Computed values

At the r2SCAN+rVV10 level, the band of the antisymmetric Si-O stretch of OH bonded to Si (mixed with the motion of the slab's own bonds; one mode per cell) on amorphous SiO2 slab terminated with 2.1 O-Si(CH3)3 and 2.1 OH per nm² of surface (cell area 1.5 nm²) (remark: not checked against measurements; one small patch, and a learned potential made the glass) shows a per-cell infrared absorption intensity for light polarized normal to the surface of 4.8 km/mol.

At the PBEsol (partly with r2SCAN force constants) + T-matrix and Boltzmann transport level, Na incorporated on the Si sublattice in 3C-SiC [F-43m] (neutral charge state, spin moment 3 μB, defect density 1×10²⁰ cm⁻³) (remark: the same calculation in r2SCAN missed its lab check; leaves out scattering by the defect's spin or reorientation; the change in the bonds probably reaches beyond the atoms calculated; from a small supercell, whose images affect the defect strongly) shows an average defect scattering rate of 2 THz phonons from the force-constant difference alone of 0.64 ns⁻¹, an average defect scattering rate of 3 THz phonons from the force-constant difference alone of 4.6 ns⁻¹, an average defect scattering rate of 4 THz phonons from the force-constant difference alone of 44 ns⁻¹, an average defect scattering rate of 6 THz phonons from the force-constant difference alone of 100 ns⁻¹, an average defect scattering rate of 8 THz phonons from the force-constant difference alone of 130 ns⁻¹ and an average defect scattering rate of 12 THz phonons from the force-constant difference alone of 130 ns⁻¹.

According to G0W0 from r2SCAN + r2SCAN relaxation energies, As incorporated on the Sc sublattice in ScAl7N8 [Cm] (alloy with an ordered atomic arrangement) (remark: the host's gap may be too narrow; not converged with the cell's size; not checked against measurements) has a charge-state transition level (2+/0) referenced to the VBM of 3.76 eV.

At the r2SCAN level, a Ga atom (bonded to 5 O; 3.75 Å from the defect) at interstitial H (charge -1; as H on metal; nearest metals Zn at 1.7 Å, Zn at 1.8 Å, Zn at 3.5 Å, Ga at 3.6 Å and In at 3.7 Å) in underdense amorphous InGaZnO4 of density 5.24 g/cm³ (remark: not checked against measurements; a learned potential made the glass; usually not the lowest form at this charge; includes a lasting rearrangement of the glass; without the cell's charged background, about 0.2 eV higher per unit of positive charge; with the core hole its sign may differ) shows a Ga 1s binding energy shift without final-state effects, relative to the Ga average in the defect-free film of -0.15 eV and an initial-state gallium 1s core-electron binding energy minus that of the same atom without the defect of -0.15 eV.

According to r2SCAN, a Ge dangling bond (backed by two Ge and one O) with P in place of the Ge near the interface of HfO2 on Ge(001) (0.3 Å from the bottom HfO2/Ge(001) interface (interface 2), on the Ge side) (remark: one site in one model; one charge is only metastable; the same calculation in HSE06 missed its lab check) has a 0/-1 CTL with respect to the VBM of Ge of 0.72 eV.

According to r2SCAN + Boltzmann transport with a constant mean free path, Li4RhH5 [I4/mmm] (structure optimized with r2SCAN) (remark: this method missed its lab check) has a Hall carrier density at 295 K from the absolute value of the average Hall coefficient of 2.93 ×10²² cm⁻³ and a carrier Hall mobility normalised to a mean free path of 1 nm at 295 K of 1.17 cm²/(V s).

At the transition-state theory with Eckart tunneling on ωB97M-V//ωB97X-D3(BJ) level, the homogeneous gas reaction in which Rh(CH2CHCH2)3 and Si2H6 swap ligands to yield RhH(CH2CHCH2)2 and CH2CHCH2SiH2SiH3 (remark: not checked against measurements; part of the path wasn't followed, so the barrier may be higher) shows a log₁₀ reaction probability per collision (100 °C, high-pressure limit) of -19.3, a log₁₀ reaction probability per collision (200 °C, high-pressure limit) of -16.3, a log₁₀ reaction probability per collision (300 °C, high-pressure limit) of -14.4 and a log₁₀ reaction probability per collision (400 °C, high-pressure limit) of -13.1.

According to PBEsol on rescaled r2SCAN geometries, O migration by the interstitial mechanism in Al [Fm-3m] (remark: the same calculation in r2SCAN missed its lab check on diffusivities) has an activation barrier for 3D migration neglecting zero-point vibrational energy of 1.08 eV and a migration energy Em for three-dimensional diffusion including r2SCAN ZPE of 1.05 eV.

According to rev-vdW-DF2, substitutional I at the Nb site 4.1 Å below the Si-terminated NbSi2(10-12) surface (I moves off-site on relaxation) (remark: a host atom moved far off its site) has an I z-coordinate relative to the top atoms of the clean slab (positive towards vacuum) of -3.26 Å, an off-site relaxation distance of iodine of 0.99 Å, a r(I–nearest Si) of 2.65 Å, a r(I–nearest Nb) of 2.80 Å, a q_Bader(I) of -0.36 e and a Δr_max (host atoms) of 1.34 Å.

At the r2SCAN-D4//ωB97X-D3(BJ) level, gaseous InH(NH2) (name: amidohydridoindium) (remark: not checked against measurements) shows a vertical ionization potential of 7.84 eV and an E(neutral) − E(anion) with both at the neutral equilibrium geometry of 0.97 eV.

At the PBEsol on HSE06 geometries level, O on As's site next to a vacancy of Ga in zinc-blende GaAs [F-43m] (charge 0, spin 1, about Cs symmetry, nucleus: Ga with 4 As at 2.44 to 2.47 Å, 2.44 Å from the atom with the most spin, mean of 2 alike) (remark: the isotropic part lacks core polarization) shows an isotropic hyperfine parameter a(⁶⁹Ga) of -10.0 MHz and a b(⁶⁹Ga) (axial hf term, A∥ = a + 2b) of 1.41 MHz.

At the PBE0-D3(BJ) level, the gas-phase reaction Pd(thd)2 → Pd(thd) + thd (thd: 2,2,6,6-tetramethyl-3,5-heptanedionato) shows a d(Pd-O) to the leaving ligand in the reactant of 1.972 Å, a Σ(Wiberg-Mayer bond orders) to the leaving ligand of 0.80, a net Bader charge on the leaving group in the reactant of -0.50 e and a non-ZPE-corrected dissociation energy to fragments in their unrelaxed geometries of 425 kJ/mol.

According to PBEsol, Cl randomly substituted for N in Ta2N [P-3m1] (concentration 36% on the nitrogen sublattice, 12.1 per 100 sites overall) (remark: the lattice partly rebuilt itself on relaxing; a cell changed shape, which a film might not allow; not fully relaxed) has a crystallographic density Dx of 14.5 g/cm3 and a (V − V_perfect)/V_perfect at equal number of lattice sites (uncertainty ≥ 0.5 pp) of 11.4 %.

According to r2SCAN, wurtzite AlN with Ca on 4.17% of the cation sites and Si on 4.17% of the cation sites (stress-free, one quasi-random Al44Ca2Si2N48 cell, lowest unconstrained path found for polarization reversal in 48 formula units) (remark: not checked against measurements) has an energy barrier for polarization reversal of 84.8 meV per formula unit.

According to PBE0-D3(BJ)//ωB97X-D3(BJ), the gas-phase dissociation GeH(OH) → Ge(OH) + H (remark: not checked against measurements) has a bond dissociation energy D_0 of 2.75 eV.

According to ωB97X-D3(BJ), gaseous RuF3(OH) (name: trifluoro(hydroxo)ruthenium) (remark: a ground state's spin is unsure) has a shortest Ru–F bond length (central atom to ligand) of 1.836 Å, a maximum centre-to-ligand Ru–F distance of 1.857 Å, a distance between the ruthenium and oxygen atoms of 1.862 Å, a θ_min(F–Ru–F) of 91 degrees, a largest fluorine–ruthenium–fluorine bond angle of 167 degrees and a smallest fluorine–ruthenium–oxygen angle of 89 degrees.